[r2SCAN ΔSCF on r2SCAN+rVV10 geometries] OH-terminated amorphous HfO2 (6.7 OH nm⁻²), Si atom (bonded to 4 O, and to O of the surface) of intact adsorbed Si(OEt)4, surface coverage 0.84 nm⁻² (remark: not checked against measurements; one small patch, and a learned potential made the glass; a bond of the surface opens): core-level Si 2p3/2 binding-energy shift (relative to Si bonded to 4 O in gaseous Si(OEt)4) = 0.10 eV, initial-state part of the Si 2p3/2 shift (relative to Si bonded to 4 O in gaseous Si(OEt)4) = 1.30 eV, final-state (screening) part of the Si 2p3/2 shift (relative to Si bonded to 4 O in gaseous Si(OEt)4) = -1.20 eV
[PBEsol ΔSCF on r2SCAN+rVV10 geometries] β-Si3N4(0001) with 6.0 NH2 and 6.0 NH per nm², Si atom (in Cl2HSi; bonded to H and 2 Cl, and to N of the surface) of the adsorbed product of the step N-H* + SiHCl3 → N-SiHCl2* + HCl, coverage 0.67 per nm² (remark: not checked against measurements; the product may have lower forms): Si 2p3/2 binding energy shift vs. gaseous SiHCl3 (reference Si bonded to H and 3 Cl) = -2.90 eV